TiSn₂S₆ (titanium tin sulfide), ultrathin sheet, -1.5% biaxial strain in its plane by PBEsol => mean distance to the nearest neighbour 2.479 Å, height between the outermost atoms 2.994 Å, shortest distance from Ti to its first shell of neighbours 2.431 Å, longest distance from Ti to its first shell of neighbours 2.456 Å
HfMoO₅ (hafnium molybdenum oxide) (space group I4mm, #107), on the lattice of VMoO5 by r2SCAN => mean distance to the nearest neighbour 1.785 Å, mean distance from the Hf site to its 5 nearest neighbours 1.903 Å
Ag₂GeO₃ (space group Cmc2₁, #36), on the lattice of Na2GeO3 by PBEsol => mean distance to the nearest neighbour 1.894 Å, mean distance from the Ag site to its 5 nearest neighbours 2.448 Å
dolomite-type SrB2SnO6 (space group R-3), +3% biaxial strain in the (0001) plane, other dimensions held by PBE => mean distance to the nearest neighbour 1.596 Å, shortest distance from O to its first shell of neighbours 1.399 Å, longest distance from O to its first shell of neighbours 1.399 Å
Rb2La2Sb2O (space group Imm2), on the lattice of K2La2Sb2O by PBE => mean distance to the nearest neighbour 2.831 Å, mean distance from the Rb site to its first shell of neighbours 3.542 Å
Cs₂HgTe₂ (cesium mercury telluride) (space group Pbam, #55), on the lattice of Cs2HgSe2 by PBEsol => mean distance to the nearest neighbour 3.013 Å, mean distance from the Te site to its first shell of neighbours 2.595 Å
Ga₄Se₃Te₃, ultrathin sheet by r2SCAN => mean distance to the nearest neighbour 2.517 Å, height between the outermost atoms 7.977 Å, lattice constant a 3.906 Å, lattice constant b 6.790 Å, mean distance from the Ga site to its 6 nearest neighbours 2.798 Å
Th-Zn compound ThZn₂ (space group P6/mmm, #191), +2.4% shear strain between [1-100] and [11-20] by r2SCAN => mean distance to the nearest neighbour 2.768 Å, shortest distance from Th to its first shell of neighbours 3.162 Å, longest distance from Th to its first shell of neighbours 3.650 Å
Pb₂TiNbO₆ (lead titanium niobium oxide) (space group P4/mmm, #123), on the lattice of Pb2TiVO6 by LDA => mean distance to the nearest neighbour 2.061 Å, mean distance from the Nb site to its 6 nearest neighbours 1.931 Å
V₃Co₃SnGeSi₂ (space group Pm, #6), on the lattice of Mo3Co3SnGeSi2 by PBEsol (remark: doubtful) => mean distance to the nearest neighbour 2.336 Å, mean distance from the V site to its first shell of neighbours 2.685 Å
PbSnSSe (space group R3m), +6.75% shear strain between [1-100] and [0001] by PBE => mean distance to the nearest neighbour 2.852 Å, shortest distance from S to its first shell of neighbours 2.805 Å, longest distance from S to its first shell of neighbours 3.194 Å
Ni-Ti compound NiTi₃ (space group R3̄m, #166), on the lattice of NiAl3 by PBEsol => mean distance to the nearest neighbour 2.572 Å, mean distance from the Ti site to its first shell of neighbours 2.694 Å
BaSrTi₂O₆ (barium strontium titanium oxide) (space group Amm2, #38), +1% uniaxial strain along [100], other dimensions held by PBEsol => mean distance to the nearest neighbour 2.066 Å, shortest distance from Ba to its first shell of neighbours 2.748 Å, longest distance from Ba to its first shell of neighbours 2.881 Å
rhombohedral BiAlO3 (space group R3c), -2.25% biaxial strain in the (0001) plane, other dimensions held by r2SCAN => mean distance to the nearest neighbour 1.947 Å, shortest distance from Bi to its first shell of neighbours 2.326 Å, longest distance from Bi to its first shell of neighbours 2.467 Å
InGaAs2 (space group P3m1), on the lattice of InGaP2 by PBE => mean distance to the nearest neighbour 2.442 Å, mean distance from the As site to its 4 nearest neighbours 2.486 Å
Ca2FeMoO6 (space group P21/c), +3% biaxial strain in the (010) plane, other dimensions held by PBEsol (remark: doubtful) => mean distance to the nearest neighbour 2.042 Å, shortest distance from O to its first shell of neighbours 1.948 Å, longest distance from O to its first shell of neighbours 1.981 Å
InGa₂Al₂N₅ (indium gallium aluminum nitride) (space group Cm, #8), +2.4% uniaxial strain along [001], other dimensions held by PBEsol => mean distance to the nearest neighbour 1.941 Å, shortest distance from In to its first shell of neighbours 2.133 Å, longest distance from In to its first shell of neighbours 2.158 Å
hexagonal Gd₂O₃ (space group P3̄m1, #164), +2% biaxial strain in the (0001) plane, other dimensions held by PBEsol => mean distance to the nearest neighbour 2.336 Å, shortest distance from O to its first shell of neighbours 2.265 Å, longest distance from O to its first shell of neighbours 2.622 Å
ScTaO₄ (scandium tantalum oxide) (space group P4̄m2, #115), on the lattice of AlTaO4 by PBE => mean distance to the nearest neighbour 1.988 Å, mean distance from the Sc site to its 4 nearest neighbours 2.025 Å
LaNdCuO₄ (lanthanum neodymium copper oxide) (space group I4mm, #107), -2.4% uniaxial strain along [110], other dimensions held by PBE => mean distance to the nearest neighbour 2.173 Å, shortest distance from Cu to its first shell of neighbours 1.969 Å, longest distance from Cu to its first shell of neighbours 1.969 Å
BN, ultrathin sheet, +2% biaxial strain in its plane by PBEsol => mean distance to the nearest neighbour 1.475 Å, height between the outermost atoms 0.000 Å, shortest distance from B to its first shell of neighbours 1.475 Å, longest distance from B to its first shell of neighbours 1.475 Å
InGaNSb (space group R3m), +2% biaxial strain in the (0001) plane, other dimensions held by PBEsol => mean distance to the nearest neighbour 2.201 Å, shortest distance from N to its first shell of neighbours 1.938 Å, longest distance from N to its first shell of neighbours 1.938 Å
Sn2Ga2S5 (space group P-3m1), on the lattice of Ge2Ga2S5 by rev-vdW-DF2 => mean distance to the nearest neighbour 2.567 Å, mean distance from the Sn site to its 6 nearest neighbours 2.770 Å
GeIn2S2Te2 (space group R3m), on the lattice of GeAs2S2Te2 by rev-vdW-DF2 => mean distance to the nearest neighbour 2.708 Å, mean distance from the In site to its 6 nearest neighbours 2.928 Å
Mn₂AsPS₆, ultrathin sheet, +3% biaxial strain in its plane by r2SCAN => mean distance to the nearest neighbour 2.265 Å, height between the outermost atoms 3.002 Å, shortest distance from Mn to its first shell of neighbours 2.430 Å, longest distance from Mn to its first shell of neighbours 2.659 Å
CdFeSe₂ (cadmium iron selenide) (space group Cm, #8), +3% shear strain between [001] and [010] by PBEsol => mean distance to the nearest neighbour 2.446 Å, shortest distance from Se to its first shell of neighbours 2.393 Å, longest distance from Se to its first shell of neighbours 2.626 Å
ScGaN₂ (scandium gallium nitride) (space group P3m1, #156), on the lattice of ScInN2 by PBE => mean distance to the nearest neighbour 2.098 Å, mean distance from the Ga site to its 4 nearest neighbours 2.127 Å
YIn₃O₆ (yttrium indium oxide) (space group R3, #146), on the lattice of BiIn3O6 by PBEsol => mean distance to the nearest neighbour 2.169 Å, mean distance from the Y site to its 6 nearest neighbours 2.293 Å
KO4I (space group I41/a) by PBE (remark: doubtful) => mean distance to the nearest neighbour 1.978 Å
Mn-Pt-Ni compound MnPtNi (space group P3m1, #156), on the lattice of MnFeNi by PBEsol => mean distance to the nearest neighbour 2.334 Å, mean distance from the Pt site to its 12 nearest neighbours 2.471 Å
Sc₂GeSb₂Se₇ (space group P3̄m1, #164), +1.5% biaxial strain in the (0001) plane, other dimensions held by rev-vdW-DF2 => mean distance to the nearest neighbour 2.777 Å, shortest distance from Sc to its first shell of neighbours 2.640 Å, longest distance from Sc to its first shell of neighbours 2.903 Å
Ni4GeSi3 (space group Pm), +3.38% shear strain between [001] and [100] by PBE => mean distance to the nearest neighbour 2.305 Å, shortest distance from Si to its first shell of neighbours 2.265 Å, longest distance from Si to its first shell of neighbours 2.767 Å